First-principles data

| Compound | Case | Theory | Remark | ¹⁷O NMR quadrupolar coupling parameter C_Q [MHz] | η<sub>Q</sub> |
|---|---|---|---|---|---|
| low-density a-InGaZnO<sub>4</sub> model with ρ = 4.75 g·cm⁻³ | O atom (neighbours Ga at 1.96 Å (which has 4 O), Ga at 1.97 Å (4 O), Zn at 2.07 Å (3 O), Zn at 2.07 Å (4 O); 1.94 Å from the defect) at an O vacancy holding one H (charge +1; as H on metal; the missing O was bonded to 1 In, 1 Ga and 1 Zn; nearest metals Zn at 1.8 Å, Ga at 2.2 Å, In at 2.2 Å, Ga at 3.2 Å and Zn at 3.7 Å) | DFT (r2SCAN) | such values missed their lab check; a learned potential made the glass | -1.93 | 0.54 |